ScCo2AlGa [Cmme, orthorhombic], 2 + 2 superlattice; r²SCAN; mean distance from Al to its 5 nearest neighbours 2.331 Å